{"compound": "ordered SnZr0.5Ti0.5O3", "space_group": "P4mm, #99", "method": "PBE", "density [g/cm³]": 5.473, "mean distance to the nearest neighbour [Å]": 2.008, "lattice constant a [Å]": 5.576, "lattice constant c [Å]": 4.612, "shortest distance from Sn to another atom [Å]": 2.410}
{"compound": "InPb", "space_group": "Pm-3m, #221", "system": "using the LiPb cell parameters", "method": "PET-OMat-S (machine-learned potential)", "bulk modulus [GPa]": 121}
{"compound": "chalcopyrite copper indium selenide", "system": "uniaxial strain ε = +4.5% along [110]", "method": "PBE", "lattice constant a [Å]": 6.008, "lattice constant c [Å]": 11.46, "density [g/cm³]": 5.407, "mean distance to the nearest neighbour [Å]": 2.503, "shortest distance from Cu to its first shell of neighbours [Å]": 2.454, "longest distance from Cu to its first shell of neighbours [Å]": 2.480, "lab value": "unstrained CuInSe2 (chalcopyrite, I-42d): a = 5.785, c = 11.56 Å (298 K), density = 5.77 g/cm³"}
{"compound": "Mn6SnBi", "space_group": "P-6m2", "system": "-2% biaxial strain in the (11-20) plane", "method": "LDA", "density of states within about 0.2 eV of the Fermi level [states/eV per atom]": 0.995, "spin polarisation near the Fermi level [%]": -2.17, "largest spin moment on one atom [μB]": 2.075}
{"compound": "ordered Si0.5Ge0.25Sn0.25", "space_group": "P-4m2, #115", "system": "(001)-plane biaxial strain: +2.4%", "method": "PBE", "lowest optical phonon at the zone centre (negative if imaginary) [cm⁻¹]": 81.84}
{"compound": "CdZn2S3", "space_group": "P3m1, #156", "system": "+1.6% biaxial strain in (0001), no Poisson relaxation", "method": "PBE", "mean electron mass [electron masses]": 0.15}
{"compound": "Er7Mn4C9", "space_group": "C2/m, #12", "method": "PBE", "volume [Å³ per atom]": 15}
{"compound": "CoMnV2O7", "space_group": "C2, #5", "method": "PBEsol", "net moment [μB per atom]": 0.7}
{"compound": "AgAuCd2Bi2", "space_group": "R3m, #160", "system": "(0001)-plane biaxial strain: +1%", "method": "WC", "density of states within about 0.2 eV of the Fermi level [states/eV per atom]": 0.362}
{"compound": "TiMo2C3", "space_group": "P-6m2, #187", "method": "SevenNet-l3i5 (machine-learned potential)", "lowest optical phonon at the zone centre (negative if imaginary) [cm⁻¹]": 69.14}
{"compound": "La2ScAlO6", "space_group": "P4/mmm", "system": "at 1.5 GPa", "method": "PBEsol", "volume [Å³ per atom]": 12}
{"compound": "AuCu2Sn", "space_group": "Amm2, #38", "method": "PBE", "volume [Å³ per atom]": 17}
{"compound": "Ba2Ca3Co9", "space_group": "R3m, #160", "method": "PBE", "net moment [μB per atom]": 0.9}
{"compound": "ordered Hf0.25Zr0.75O2", "space_group": "Pmmm, #47", "system": "at 6 GPa", "method": "PBE", "remark": "doubtful", "hole mass (harmonic mean over directions) [m_e]": 0.707}
{"compound": "tantalum(IV) selenide", "system": "atomically thin sheet, uniaxial ε = +1.5% along the shortest lattice translation", "method": "LDA", "density of states within about 0.2 eV of the Fermi level [states/eV per atom]": 0.790, "energy relative to the unstrained cell [meV/atom]": 2.100, "uniaxial stress, positive in tension [N/m]": 1.320}
{"compound": "TiMo4Cr3N8", "space_group": "P3m1, #156", "system": "-4.5% biaxial strain in (0001), no Poisson relaxation", "method": "PBEsol", "density of states within about 0.4 eV of the Fermi level [states/eV per atom]": 0.455, "energy relative to the unstrained cell [meV/atom]": 107.2, "mean in-plane stress, positive in tension [GPa]": -46.41}